Calculated properties

Calculations on ScCrO2Cl2 (Pmm2) with r2SCAN+U+rVV10 yield a mean electron mass of 2.00 m_e.
Calculations on tetragonal SnNbY (P4/nmm, no. 129) with r2SCAN meta-GGA yield a reflectance (450 nm) of 53 %, a reflectance (550 nm) of 52 %, a reflectance (633 nm) of 48 % and a reflectance (650 nm) of 49 %.